Computed values

crystal & symmetry & case & theory & remark & result \\
\hline
a-SiO₂ terminated by OH at an areal density of 4.1 nm⁻² & - & band of the O-H stretch of OH bonded to Si (2 modes per cell) at the reacting site before the step O-H* + SiMe3Cl → O-SiMe2Cl* + CH4, 1.5 nm² cell & PBEsol & such values missed their lab check in r2SCAN+rVV10; one small patch, and a learned potential made the glass & harmonic wavenumber (intensity-weighted mean) 3742 cm-1 \\
α-Al2O3 & R-3c & C on Al's site, charge +1, C3 symmetry, local vibrational mode: the highest of 2, 2-fold degenerate & HSE06 at r²SCAN's lattice & its lab check passed, but had no case like this & harmonic wavenumber 1442 cm-1 \\
wurtzite GaN & P63mc & interstitial N next to interstitial N, charge +2, Cs symmetry, local vibrational mode: the highest of 8 found about its light atoms, shared by the defect's N and N & r²SCAN & the defect has a further local mode, which wasn't calculated & harmonic wavenumber 1387 cm-1; harmonic wavenumber (¹⁵N in place of ¹⁴N at both of the defect's N) 1343 cm-1; harmonic wavenumber (¹⁵N in place of ¹⁴N at an N 1.34 Å from the defect's N) 1385 cm-1 \\
monoclinic hafnium dioxide & - & carbon in an interstitial position (Cᵢ), charge +4, C1 symmetry, local vibrational mode: the 3rd highest of 4 & PBEsol at r²SCAN's lattice & its lab check passed, but had no case like this; the structure may be metastable in r2SCAN & harmonic wavenumber 963 cm-1 \\
clean Si(001)-2×1 & - & band of the scissor of SiH2 bonded to Ge and Si (one mode per cell) at the reacting site after the step Si2H6(g) → Si2H5* + H* (at neighbouring atoms of two dimers in one row (bare Si and bare Ge)), 2.4 nm² cell & rev-vdW-DF2 & the product may have lower forms & harmonic wavenumber 881 cm-1 \\
H-passivated 4H-SiC(0001) with single-bilayer steps & - & band of the bend of CH bonded to three Si (2 modes per cell) at the reacting site before the step H* + H* → H2(g) (at an atom of a step's edge and the lower terrace's nearest (C-H and Si-H); with very narrow terraces), 2.6 nm² cell & r²SCAN+rVV10 & - & harmonic wavenumber (intensity-weighted mean) 968 cm-1; harmonic wavenumber with D in place of H 826 cm-1 \\
gaseous CHBr & - & name: bromomethylene & ωB97X-D3(BJ) & a ground state's spin is unsure & harmonic wavenumber (mode 1 of 3 in ascending order) 722 cm-1; harmonic wavenumber (mode 2 of 3 in ascending order) 1023 cm-1; harmonic wavenumber (mode 3 of 3 in ascending order) 2998 cm-1 \\
H-terminated Ge(100)-(2×1) (one H per dimer atom) & - & band of the Ge-Si stretch of Si bonded to three C and Ge (mixed with the motion of the slab's own bonds; one mode per cell) at the reacting site after the step Ge-H* + SiMe3(NMe2) → Ge-SiMe3* + HNMe2, 1.3 nm² cell & PBEsol & the product may have lower forms & harmonic wavenumber 328 cm-1 \\
β-Si₃N₄(0001) (NH₂: 6.0 nm⁻², NH: 6.0 nm⁻²) & - & band of the antisymmetric Mo-F stretch of F bonded to Mo (mixed with the torsion of NH2 bonded to Si; the lower in wavenumber of 2 such; one mode per cell) at the reacting site after the step N-MoF5* + NH3 → N-MoF4(NH2)* + HF (earlier: MoF6 binds at N-H and loses F as HF; one surface proton had also moved), 1.5 nm² cell & r²SCAN+rVV10 & such values missed their lab check in r2SCAN+rVV10; the product may have lower forms; less sure, as it couples to atoms that were held & harmonic wavenumber 479 cm-1 \\
hafnium orthosilicate (HfSiO₄) & I4₁/amd, No. 141 & phosphorus-hydrogen pair (P(Si)–Hᵢ), charge -2, C1 symmetry, local vibrational mode: the 2nd highest of 2, a bend or wag of H across its bonds to Si and Si & HSE06 at r²SCAN's lattice & the structure may be metastable in r2SCAN & harmonic wavenumber 1382 cm-1 \\
InGaZnO4 & P2/m & N on O's site next to Si on Ga's site, Ga and Zn ordered in rows, charge 0, C1 symmetry, local vibrational mode: the 3rd highest of 4, mainly a stretch of O-Si & r²SCAN & its lab check passed, but had no case like this & harmonic wavenumber 795 cm-1; harmonic wavenumber (³⁰Si in place of ²⁸Si at the defect's Si) 790 cm-1; harmonic wavenumber (¹⁵N in place of ¹⁴N at the defect's N) 794 cm-1; harmonic wavenumber (¹⁸O in place of ¹⁶O at an O 1.69 Å from the defect's Si) 760 cm-1 \\
gaseous YCl2Br⁻ & - & doublet, anion of: bromodichloroyttrium & ωB97X-D3(BJ) & - & harmonic wavenumber (mode 1 of 6 in ascending order) 50 cm-1; harmonic wavenumber (mode 2 of 6 in ascending order) 60 cm-1; harmonic wavenumber (mode 3 of 6 in ascending order) 68 cm-1; harmonic wavenumber (mode 4 of 6 in ascending order) 223 cm-1; harmonic wavenumber (mode 5 of 6 in ascending order) 311 cm-1; harmonic wavenumber (mode 6 of 6 in ascending order) 328 cm-1 \\